First-principles data

With r2SCAN, we obtain for Si(001) contacted by HfGa3 an interface energy of 1.08 J m⁻².

With r2SCAN, we obtain for 6H-SiC(0001) contacted by ErPt2 an interface energy of 1.25 J m⁻².

With r2SCAN, we obtain for AlSb(001) contacted by Ti5Ge3 an interface energy of 1.10 J m⁻².

With r2SCAN, we obtain for ZnO(0001) contacted by MgY an interface energy of -8.84 J m⁻².